DFT results

At the optB88-vdW//rev-vdW-DF2 level, the reaction Ru(acac)3(g) + 9 NH3(g) → Ru(s) + 9 HCN(g) + 6 CO(g) + 39/2 H2(g) (acac: acetylacetonate) (remark: this method missed its lab check, putting depositions too far uphill) shows a reaction energy from total electronic energies of 27.25 eV, a reaction free energy at 200 °C with each gas at 1 bar of 6.27 eV, a reaction free energy at 300 °C with each gas at 1 bar of 2.91 eV and a reaction free energy at 400 °C with each gas at 1 bar of -0.49 eV.

According to r2SCAN+rVV10//rev-vdW-DF2, the reaction Mo(PhMe)2(g) + 22 (CH3)2NNH2(g) → Mo(s) + 22 HN(CH3)2(g) + 14 HCN(g) + 8 NH3(g) (remark: this method missed its lab check, putting depositions too far uphill) has a reaction energy from total electronic energies of -2.93 eV, a reaction free energy at 200 °C with each gas at 1 bar of -21.49 eV, a reaction free energy at 300 °C with each gas at 1 bar of -25.01 eV and a reaction free energy at 400 °C with each gas at 1 bar of -28.53 eV.